First-principles data

the aqueous cleavage of the Si-Ge bond of Si(OH)3-GeH3 (a cluster model of SiGe) by water (helped by H3PO4), 3 further explicit waters, etchant at 1 mol/L, associative path | r2SCAN-D4/SMD//B3LYP-D4 (remark: this method missed its lab check; ωB97M-V's barriers for Ge and SiGe are far above those from measured etch rates) | Gibbs energy of activation at 25 °C taken as the largest increase from the reactants or any preceding minimum 80.5 kJ mol⁻¹ | log10(k_Eyring/s⁻¹) per bond at 25 °C with 1 mol/L etchant -1.3
SiH4 adsorbed on Si-terminated PtSi(011) (axes b < a < c) precovered with 5.1 F per nm², surface cell area 1.58 nm² | rev-vdW-DF2 (remark: this method missed its lab check on clean surfaces; it may split as it lands) | adsorbate binding energy (negative = attractive) -0.25 eV | ΔE_ads relative to the clean surface (positive = weaker adsorption) -0.03 eV
gas-phase proton-transfer reaction ScCl3 + HBr → ScBrCl2 + HCl | ωB97X-D3(BJ) | reaction entropy change ΔS at 298 K and a pressure of 1 bar 6.9 J/(mol K) | zero-point energy difference (products minus reactants) 1.0 kJ mol⁻¹
a-Al2O3/a-InGaZnO4 stack, In atom (bonded to 5 O at 2.11 to 2.47 Å and 1 N at 2.17 Å; bonded to the added N; 0.6 Å into the amorphous Al2O3 from the interface) at an O vacancy with added N (charge +4; spin moment 1 μB; 1.5 Å into the amorphous Al2O3 from the interface) in a stack | DFT-HSE06 (remark: one small model of the interface; includes a wider rearrangement of the stack; an unsure alignment; atoms move off their sites) | IAO partial charge on In in the ground state 1.28 e